clean TiN(100) vs. a-SiO2 with 4.1 OH/nm², initial uptake of (2,4-dimethylpentadienyl)(ethylcyclopentadienyl)ruthenium after the inhibitor acetylacetone (enol) (100 Pa; a layer with a one-molecule gap in each cell wherever it stays), precursor at 10 Pa | transition-state theory on rev-vdW-DF2//r2SCAN+rVV10 (no better than guessing on published processes) (remark: this method missed its lab check on sticking probabilities; first steps on ideal surfaces, not a film's selectivity; one patch of a glass that a learned potential made; the slab has a lower form; this approach missed its lab check on selectivity; uptake on SiO2 is rough; uptake on TiN(100) may be too low) | log10 of the uptake rate on TiN(100) over that on SiO2 at 250 °C -44.9 | log10 of the uptake rate on TiN(100) over that on SiO2 at 350 °C -38.7